First-principles data

At the r2SCAN meta-GGA level, hafnium diffusion via vacancies in tetragonal Ti₂N [P4₂/mnm] (on Ti's site, paired with a vacancy of Ti) shows a magnetic moment of Hf (at the transition state) of 0 μB, a relaxation volume (at the transition state) of 2.9 Å³ and a shortest Hf-N distance (at the transition state) of 2.10 Å.